Calculated properties

Cl segregated at the Σ9 (221)[1-10] symmetric tilt grain boundary in fcc Rh, substituting on the most open Rh site, one solute atom per 0.87 nm²
functional: r2SCAN
remark: this method missed its lab check
energy change on moving the solute from a substitutional site in bulk Rh to the segregation site: -1.24 eV

Si(110), with one H on each top Si atom, after adsorbing 6.4 H per nm², removal of one surface atom as SiH3(g), 1.25 nm² cell
functional: rev-vdW-DF2//r²SCAN+rVV10
remark: not checked against measurements; a rebuilt layer, which a real surface needn't reach; an upper bound
ΔE_rem (minimum over sites found, any ligands supplied by the surface): 3.16 eV

(3 NH2 + NH3)/GaN(0001) with one adsorbate atop every surface Ga, band of the antisymmetric N-H stretch of weakly hydrogen-bonded NH2 bonded to Ga (the lower in wavenumber of 2 such; 3 modes per cell), 1.0 nm² cell
functional: rev-vdW-DF2
remark: not checked against measurements; the slab has an unscreened polarization field
integrated IR absorption intensity per cell, polarised along the surface normal: 0.0 km/mol

CH2NH2(ads) → CH2NH(ads) + H(ads) on Al-terminated Al3Ti(110)
functional: optB88-vdW//rev-vdW-DF2
remark: the same calculation in rev-vdW-DF2 missed its lab check
reaction barrier measured from the adsorbed reactant: 1.04 eV

ZrO2 (P42/nmc), Ir on Zr's site
functional: HSE06
Ir–O nearest-neighbour bond length for charge +1: 1.86 Å
iridium displacement from the lattice site in the +1 charge state: 0.39 Å
Ir–O nearest-neighbour bond length for charge 0: 1.95 Å
iridium displacement from the lattice site in the 0 charge state: 0.35 Å
Ir–O nearest-neighbour bond length for charge -1: 2.02 Å
iridium displacement from the lattice site in the -1 charge state: 0.43 Å

reaction Cu(hfac)* → Cu(CF3C(O)CC(CF3)O)* + H* on Cu(111), hfac: hexafluoroacetylacetonate
functional: optB88-vdW//rev-vdW-DF2
remark: this method puts whole depositions too far uphill
energy of reaction with all species adsorbed separately: 0.89 eV

C2H6* on Si-terminated HfSi(210) (cell axes b < c < a)
functional: optB88-vdW//rev-vdW-DF2
remark: the same calculation in rev-vdW-DF2 missed its lab check on binding energies
Gibbs free energy change on adsorption (harmonic) at 200 °C and 10 Pa: 0.60 eV
Gibbs free energy change on adsorption (harmonic) at 300 °C and 10 Pa: 0.81 eV
Gibbs free energy change on adsorption (harmonic) at 400 °C and 10 Pa: 1.02 eV

gas-phase reaction [Ca(OiPr)2]2 → 2 Ca(OiPr)2
functional: a collision-limit estimate on PBE0-D3(BJ)
remark: not checked against measurements
log₁₀ of the upper-bound high-pressure-limit rate coefficient in s⁻¹ at 200 °C: -5.4
log₁₀ of the upper-bound high-pressure-limit rate coefficient in s⁻¹ at 300 °C: -0.5
log₁₀ of the upper-bound high-pressure-limit rate coefficient in s⁻¹ at 400 °C: 2.8

3C-SiC (F-43m), In on Si's site
functional: DD-RSH-CAM
remark: this charge state isn't settled
In–C nearest-neighbour bond length for charge 0: 2.11 Å
indium displacement from the lattice site in the 0 charge state: 0.02 Å
In–C nearest-neighbour bond length for charge -1: 2.13 Å
indium displacement from the lattice site in the -1 charge state: 0.00 Å

InGaZnO4 (P2/m, #10), S(O) center, Ga and Zn ordered in rows, charge +1, spin 1/2, on the O site with 2 Ga and 2 Zn at a mean 2.03 Å, about Cs symmetry, nucleus: O with 2 Ga at 1.89 Å and 1 Zn at 2.02 Å, 2.92 Å from the atom with the most spin
functional: r²SCAN on HSE06 geometries
remark: this charge is never the stable one
¹⁷O C_Q: 6.18 MHz
net unpaired spin inside the atomic Voronoi polyhedron: 0.037 electrons

am-HfO2 with 6.7 F per nm² of surface, etch step *HfF5 + *O + HF(g) + HF(g) → *HfF5-F + *O-H + HF(g) (HF splitting its H-F bond over HfF5 and O, with a second HF as the proton's relay), at a site where one Hf atom starts bonded to F at 1.89, F at 2.06, F at 2.09, F at 2.15, F at 2.16, O at 1.96 Å, 1.19 nm² cell
functional: transition-state theory on r²SCAN+rVV10
remark: not checked against measurements; one patch of a glass that a learned potential made; one site of one small amorphous model; the barrier may be largely the molecule's release from another site; the products lie above the transition state; the surface is metastable, as it has a lower form
log10 k (k in s⁻¹) at 25 °C, starting from the adsorbed state: 5.1
log10 k (k in s⁻¹) at 250 °C, starting from the adsorbed state: 8.7
log10 k (k in s⁻¹) at 600 °C, starting from the adsorbed state: 10.7

gas-phase dissociative electron attachment e⁻ + InMe(SiMe3) → InMe⁻ + SiMe3
functional: PBE0-D3(BJ)//ωB97X-D3(BJ)
remark: not checked against measurements
E_th (thermochemical, 0 K): 0.89 eV